- V_Si-3H complex near the Si4O5N2/Si(001) interface, in the silicon, 1.0 Å away from interface 1: DFT-HSE06 (remark: one site in one model; this method missed its lab check) Fermi-contact term A_iso for Si-29, atom of highest spin density, q = 0 -300.9 MHz